Simulation summary

Calculations on the reaction Ti(CH3)Cl3* + SiH3* → Ti(CH3)Cl2* + SiH3Cl* on Si-terminated C49-TiSi2(021) (axes a < c < b) with harmonic transition-state theory on r2SCAN+rVV10//rev-vdW-DF2 (remark: the same calculation in rev-vdW-DF2 missed its lab check on barriers; the surface itself rearranges; the barrier may be too low, as DFT didn't follow the whole path; DFT didn't follow the whole path) yield a log10 of the reverse reaction rate per site in s⁻¹ at unit coverages and 300 °C of 1.0. With harmonic transition-state theory on optB88-vdW//rev-vdW-DF2, we obtain for the reaction N2H4* → NH2NH* + H* on Mo(110) precovered with 10.7 O per nm² (1.12 nm² cell) (remark: the same calculation in rev-vdW-DF2 missed its lab check on clean surfaces' barriers; the layer rearranges into a lower form than its reference; the layer has a lower arrangement that the search missed; the barrier may be too high, as the path starts above the reactants' lowest state) a log10 of the reverse reaction rate per site in s⁻¹ at unit coverages and 300 °C of -3.0. With harmonic transition-state theory on r2SCAN+rVV10//rev-vdW-DF2, we obtain for the reaction WCl6* + SiI3* → WCl5* + SiClI3* on Si-terminated tetragonal WSi2(112) (remark: the same calculation in rev-vdW-DF2 missed its lab check on barriers; an adsorbate has partly split; only an estimate, as no saddle converged; further bonds break past the saddle) a log10 of the reverse reaction rate per site in s⁻¹ at unit coverages and 300 °C of -0.8. Calculations on the reaction Al(iPr-amd)I* → Al(iPr-amd)* + I* on Al/Ni-terminated NiAl(110) (iPr-amd: N,N'-diisopropylacetamidinate) with harmonic transition-state theory on r2SCAN+rVV10//rev-vdW-DF2 (remark: the same calculation in rev-vdW-DF2 missed its lab check on barriers) yield a log10 of the reverse reaction rate per site in s⁻¹ at unit coverages and 300 °C of 9.4. With harmonic transition-state theory on r2SCAN+rVV10//rev-vdW-DF2, we obtain for SiHOCH<sub>3</sub>* → CH<sub>3</sub>O* + SiH* on Si-terminated NbSi<sub>2</sub>(10-12) (remark: the same calculation in rev-vdW-DF2 missed its lab check on barriers) a log10 of the reverse reaction rate per site in s⁻¹ at unit coverages and 300 °C of 5.8. With harmonic transition-state theory on rev-vdW-DF2, we obtain for the reaction ScBr* → Sc* + Br* on Al/Sc-terminated Al3Sc(111) precovered with 12.1 N per nm² (1.16 nm² cell) (remark: this method missed its lab check on clean surfaces' barriers; the surface itself rearranges; the layer rearranges into a higher form than its reference, and a lower one may exist; the layer rearranges into a lower form than its reference; an adsorbed state may be short-lived; the layer has a lower arrangement that the search missed; the barrier may be too high, as the path starts above the reactants' lowest state; the saddle has no imaginary mode on a rigid slab; may include a further rebuilding of the surface) a log10 of the reverse reaction rate per site in s⁻¹ at unit coverages and 300 °C of 6.8. With harmonic transition-state theory on RPBE//rev-vdW-DF2, we obtain for SiCl* → Cl* + Si* on Si-terminated tetragonal MoSi<sub>2</sub>(112) (remark: the saddle has no imaginary mode on a rigid slab; the saddle is mainly another motion than the bond's breaking) a log10 of the reverse reaction rate per site in s⁻¹ at unit coverages and 300 °C of 4.0. Calculations on AlH(CH<sub>3</sub>)<sub>2</sub>Cl dissociation into AlH(CH<sub>3</sub>)Cl and CH<sub>3</sub> on the Al-terminated (110) surface of γ-TiAl with harmonic transition-state theory on rev-vdW-DF2 (remark: this method missed its lab check on barriers; a lower path, on which other bonds change too, may exist; further bonds break past the saddle) yield a log10 of the reverse reaction rate per site in s⁻¹ at unit coverages and 300 °C of 8.9. With harmonic transition-state theory on RPBE//rev-vdW-DF2, we obtain for the reaction cyclo[C(CH2CH3)(SiI)CHCHCHCH]* → (EtCp)* + SiI* on Ni-terminated δ-Ni2Si(100) (axes b < a < c) (remark: a bond is so stretched that an adsorbate may be little more than its pieces; only an estimate, as no saddle converged) a log10 of the reverse reaction rate per site in s⁻¹ at unit coverages and 300 °C of 3.5. With harmonic transition-state theory on optB88-vdW//rev-vdW-DF2, we obtain for the reaction H2* → 2 H* on Ir(111) precovered with 2.5 (EtCp) per nm² (1.61 nm² cell) (remark: the same calculation in rev-vdW-DF2 missed its lab check on clean surfaces' barriers; the saddle is mainly another motion than the bond's breaking) a log10 of the reverse reaction rate per site in s⁻¹ at unit coverages and 300 °C of 4.2 and a log10 of the reactive sticking probability at 300 °C, assuming no blocking by the layer of -4.7. With harmonic transition-state theory on RPBE//rev-vdW-DF2, we obtain for the reaction Ru(EtCp)(dmpd)* → Ru(cyclo[C(CH2CH2)CHCHCHCH])(dmpd)* + H* on Ru(10-11) (dmpd: 2,4-dimethylpentadienyl) a log10 of the reverse reaction rate per site in s⁻¹ at unit coverages and 300 °C of -17.7 and a log₁₀ of the surface reaction probability per collision from the gas phase at 300 °C of -22.0. With harmonic transition-state theory on optB88-vdW//rev-vdW-DF2, we obtain for the reaction cod* → cyclo[CH2CH2CHCHCH2CHCHCH]* + H* on Si-terminated PtSi(011) (axes b < a < c) (cod: 1,5-cyclooctadiene) (remark: the same calculation in rev-vdW-DF2 missed its lab check on barriers; the surface itself rearranges) a log10 of the reverse reaction rate per site in s⁻¹ at unit coverages and 300 °C of -0.1. Calculations on Al(CH<sub>3</sub>)<sub>2</sub>Cl(ads) → Al(CH<sub>3</sub>)Cl(ads) + CH<sub>3</sub>(ads) on Co(0001) with harmonic transition-state theory on RPBE//rev-vdW-DF2 (remark: it probably has a faster way to split; only an estimate, as no saddle converged; a reactant or product has no intact minimum) yield a log10 of the reverse reaction rate per site in s⁻¹ at unit coverages and 300 °C of 1.9. With harmonic transition-state theory on rev-vdW-DF2, we obtain for the surface reaction Al(CH<sub>3</sub>CH(CH<sub>2</sub>)CH<sub>3</sub>)3Cl(ads) → Al(CH<sub>3</sub>CH(CH<sub>2</sub>)CH<sub>3</sub>)2Cl(ads) + CH<sub>3</sub>CH(CH<sub>2</sub>)CH<sub>3</sub>(ads) on IrAl(110) with mixed Al/Ir termination (remark: this method missed its lab check on barriers; an adsorbate has partly split; the path may not begin at the reactant's pose; DFT didn't follow the whole path) a log10 of the reverse reaction rate per site in s⁻¹ at unit coverages and 300 °C of -0.6. Calculations on the fragmentation Ta(HBr)(NH<sub>2</sub>)Br<sub>2</sub>(a) → Ta(NH<sub>2</sub>)Br<sub>2</sub>(a) + HBr(a) on (10-11)-oriented ε-TaN with nitrogen termination with harmonic transition-state theory on optB88-vdW//rev-vdW-DF2 (remark: the same calculation in rev-vdW-DF2 missed its lab check on barriers; only an estimate, as no saddle converged) yield a log10 of the reverse reaction rate per site in s⁻¹ at unit coverages and 300 °C of 7.7. With harmonic transition-state theory on r2SCAN+rVV10//rev-vdW-DF2, we obtain for dissociation of adsorbed RuCl4 into RuCl3* and Cl* on Al-terminated RuAl(100) (remark: the same calculation in rev-vdW-DF2 missed its lab check on barriers; a bond is so stretched that an adsorbate may be little more than its pieces; may be bound too weakly, as this method favours another spin) a log10 of the reverse reaction rate per site in s⁻¹ at unit coverages and 300 °C of 6.8.